| formula | symmetry | case | theory | remark | result |
|---|---|---|---|---|---|
| CaPdIn | Pnma | r2SCAN structure, axes b < a < c | HSE06 + Boltzmann transport with a constant relaxation time | the same calculation in r2SCAN missed its lab check on Hall coefficients for a constant mean free path; a component's sign depends on the scattering that is assumed; so anisotropic that a polycrystal's value can lie far from the mean | low-field ordinary Hall constant at 295 K for a field applied along the a direction (positive if hole-like) 5.00 ×10⁻¹⁰ m³/C; ordinary R_H (B ∥ b, B → 0, 295 K) 1.47 ×10⁻¹⁰ m³/C; R_H (ordinary, B → 0, B ∥ c, T = 295 K, negative if electron-like) 1.59 ×10⁻¹⁰ m³/C; orientationally averaged weak-field ordinary Hall coefficient at 295 K 2.69 ×10⁻¹⁰ m³/C |
| N1 Sn3 Zr5 | No. 193 | r2SCAN-relaxed structure | r²SCAN + spin-orbit coupling + Boltzmann transport with a constant mean free path | the same calculation in r2SCAN missed its lab check | low-field ordinary Hall constant at 295 K for a field applied along the a direction (positive if hole-like) 4.34 ×10⁻¹⁰ m³/C; R_H (ordinary, B → 0, B ∥ c, T = 295 K, negative if electron-like) 11.4 ×10⁻¹⁰ m³/C; orientationally averaged weak-field ordinary Hall coefficient at 295 K 6.70 ×10⁻¹⁰ m³/C |